DFT results

formula & symmetry & system & functional & remark & substitution energy [eV] \\
\hline
rhombohedral W$_{2}$Si$_{3}$C$_{5}$ & R3m & boron-for-silicon substitution (BSi) (site 2 of 3), 1 in 12 & optB86b-vdW & doubtful: it includes the strain energy of another functional's geometry & 1.32 \\